DFT results

The neutral carbon interstitial (C_{i}) in Sn2Pt7Ba3 in C2/m, monoclinic (vs. pure elements, 36 atoms/cell) was studied in r²SCAN, where its E_f equals 1.5 eV.

Neutral antisite aluminum on the copper sublattice (AlCu) (site 2 of 2) in Al6Cu6Ti in C2/m, monoclinic (vs. pure elements, 26 atoms/cell) was studied in PET-OMat-S (machine-learned potential), where its E_f equals 0.4 eV.

Neutral antisite aluminum on the yttrium sublattice (AlY) in Al2Pt4ScY in P-6m2, hexagonal (vs. pure elements, 32 atoms/cell) was studied in GGA-PBEsol, where its E_f equals 1.6 eV.

A neutral sulfur vacancy (VS) in BiCsSTe in R3m, rhombohedral (vs. pure elements, 28 atoms/cell) was studied in vdW-DF2, where its E_f equals 2.4 eV.

Within r2SCAN+rVV10, a neutral phosphorus vacancy (VP) (site 4 of 5) in Al3In3P5As in P1, triclinic (vs. pure elements, 24 atoms/cell) is found to have an E_f of 3.5 eV.

Within MACE-MPA-0 (machine-learned potential), a neutral nitrogen vacancy (VN) (next to 4 Ti and 2 Zr) in ZrTi2CrN4 in P4/mmm, tetragonal (vs. pure elements, 32 atoms/cell) is found to have an E_f of 2.7 eV.

Within TM, a neutral gallium vacancy (VGa) (site 1 of 3) in ordered In0.625Ga0.375As in Pm, monoclinic (vs. pure elements, 32 atoms/cell) (remark: doubtful: it includes the strain energy of another functional's geometry) is found to have an E_f of 3.0 eV.

Within LDA, a neutral Cu vacancy (site 2 of 2) in AuCu6Ga in P-6m2 (24-atom cell, from the pure elements) (remark: doubtful: it includes the strain energy of another functional's geometry) is found to have an E_f of 1.1 eV.

Within LDA, a neutral Se-on-Te antisite in HfTiSe2Te2 in P-3m1 (54-atom cell, from the pure elements) (remark: doubtful: it includes the strain energy of another functional's geometry) is found to have an E_f of -0.8 eV.

A neutral Al vacancy (site 5 of 7) in Al7P5As2 in R3m (56-atom cell, from the pure elements) was studied in MS0 (remark: doubtful: it includes the strain energy of another functional's geometry), where its E_f equals 5.5 eV.

Within BEEF-vdW, neutral antisite sulfur on the selenium sublattice (SSe) (site 2 of 5) in a sheet of TaHf2SSe5 (vs. pure elements, 27 atoms/cell) (remark: doubtful: it includes the strain energy of another functional's geometry) is found to have an E_f of -0.4 eV.

Within rev-vdW-DF2, a neutral copper vacancy (VCu) (site 2 of 3) in eta2-CuAl (Al-rich environment, 30 atoms per supercell) (remark: doubtful: it includes the strain energy of another functional's geometry) is found to have an E_f of 0.2 eV.

Within HSE, a neutral magnesium vacancy (VMg) (8-fold site) in Pd4Mg3Sb in R-3m, rhombohedral (vs. pure elements, 32 atoms/cell) (remark: doubtful: it includes the strain energy of another functional's geometry) is found to have an E_f of 2.5 eV.

Within LDA, neutral antisite selenium on the mercury sublattice (SeHg) in HgSe in Pnma, orthorhombic (Hg-rich environment, 32 atoms per supercell) (remark: doubtful: it includes the strain energy of another functional's geometry) is found to have an E_f of 1.2 eV.

Within r²SCAN, a neutral gallium vacancy (VGa) in Ga2AuSe4 in P-42m, tetragonal (vs. pure elements, 28 atoms/cell) is found to have an E_f of 2.5 eV.

Within HSE, a neutral Pd vacancy (site 2 of 5) in Pd14InSb in P4/mmm (32-atom cell, from the pure elements) (remark: doubtful: it includes the strain energy of another functional's geometry) is found to have an E_f of 1.4 eV.

Within GGA-PBEsol, neutral antisite magnesium on the indium sublattice (MgIn) in InAuPt2La3Mg2 in Amm2, orthorhombic (vs. pure elements, 36 atoms/cell) is found to have an E_f of 0.3 eV.

A neutral O vacancy (site 1 of 3) in YGaO3 in C2/c (40-atom cell, from the pure elements) was studied in SOGGA (remark: doubtful: it includes the strain energy of another functional's geometry), where its E_f equals 5.1 eV.

A neutral In vacancy (site 3 of 6) in In6GaP5As2 in Cm (42-atom cell, from the pure elements) was studied in HSE (remark: doubtful: it includes the strain energy of another functional's geometry), where its E_f equals 4.0 eV.

A neutral yttrium vacancy (VY) (next to 2 Al and 4 Cl) in AlY4Cl5 in P-1, triclinic (vs. pure elements, 30 atoms/cell) was studied in LDA (remark: doubtful: it includes the strain energy of another functional's geometry), where its E_f equals 1.2 eV.

A neutral yttrium vacancy (VY) (site 1 of 3) in Y3LaO6 in R3, rhombohedral (vs. pure elements, 30 atoms/cell) was studied in GGA-PBEsol, where its E_f equals 13.4 eV.

Within WC, neutral antisite palladium on the gold sublattice (PdAu) in Au6PdBa2Si in R-3m, rhombohedral (vs. pure elements, 30 atoms/cell) (remark: doubtful: it includes the strain energy of another functional's geometry) is found to have an E_f of -0.2 eV.

A neutral palladium vacancy (VPd) (next to 8 Mg and 2 Pd) in Pd3Mg9Sr in P-1, triclinic (vs. pure elements, 26 atoms/cell) was studied in mBEEF (remark: doubtful: it includes the strain energy of another functional's geometry), where its E_f equals 2.8 eV.

Within LAK, the neutral cadmium self-interstitial (Cd_{i}) in CdMgSSe in Cm, monoclinic (vs. pure elements, 36 atoms/cell) (remark: doubtful: it includes the strain energy of another functional's geometry) is found to have an E_f of 3.3 eV.

Within GGA-PBEsol, a neutral titanium vacancy (VTi) in Mn4WTi in F-43m, cubic (vs. pure elements, 24 atoms/cell) is found to have an E_f of 4.0 eV.

A neutral H interstitial in Fe2Pt3Ni3 in Pmmm (32-atom cell, from the pure elements) was studied in optPBE-vdW (remark: doubtful: it includes the strain energy of another functional's geometry), where its E_f equals 0.6 eV.

The neutral lithium interstitial (Li_{i}) in ordered AlAs0.8Sb0.2 in Imm2, orthorhombic (vs. pure elements, 30 atoms/cell) was studied in PET-OMat-S+D3(BJ) (machine-learned potential), where its E_f equals -0.4 eV.

Within BEEF-vdW, neutral antisite antimony on the osmium sublattice (SbOs) in Os4BaSb12 skutterudite (vs. pure elements, 34 atoms/cell) (remark: doubtful: it includes the strain energy of another functional's geometry) is found to have an E_f of 1.3 eV.

A neutral zinc vacancy (VZn) (next to 3 S and 1 Se) in Zn3CdS3Se in Pma2, orthorhombic (vs. pure elements, 32 atoms/cell) was studied in SevenNet-0 (machine-learned potential), where its E_f equals 2.8 eV.

Within HSE, a neutral potassium vacancy (VK) in MgKCl3 in P4/mbm, tetragonal (vs. pure elements, 40 atoms/cell) (remark: doubtful: it includes the strain energy of another functional's geometry) is found to have an E_f of 6.1 eV.

A neutral sulfur vacancy (VS) (site 1 of 3) in CuHo3SiS7 in P6_3, hexagonal (vs. pure elements, 24 atoms/cell) was studied in GGA-PBEsol, where its E_f equals 2.6 eV.

A neutral aluminum vacancy (VAl) in Al2ScP3 in P-6m2, hexagonal (vs. pure elements, 24 atoms/cell) was studied in GGA-PBEsol, where its E_f equals 3.2 eV.